Simulation summary

HfTa2Te6 (C2/m, #12) was studied in r2SCAN+rVV10, where its tantalum site moment equals 0.19 Bohr magnetons.
An interstitial H atom in monoclinic LaTaO4 (at the defect's most favorable μ limit) was studied in r2SCAN with HSE06 band edges, where its defect formation energy at mid-gap equals 0.05 eV.